Simulation summary

According to ωB97M-V/SMD//B3LYP-D4 with no outer waters, [RuF(H2O)5]³⁺ in aqueous solution (octahedral, spin multiplicity 3) has a HOMO energy of -12.676 eV, a LUMO energy (may be a diffuse state) of -3.456 eV, a continuum solvation energy of -2167.9 kJ/mol and a dipole moment (about the center of mass) of 14.68 D.
At the ωB97M-V/SMD//B3LYP-D4 with no outer waters level, the aqueous [Cu(NO2)(H2O)5]⁺ ion (octahedral, doublet, ligand bound by 1 N; ligand, in any protonation state: nitrite) shows a HOMO energy of -9.898 eV, a LUMO energy (may be a diffuse state) of -1.023 eV, a continuum solvation energy of -338.1 kJ/mol and a dipole moment (about the center of mass) of 9.24 D.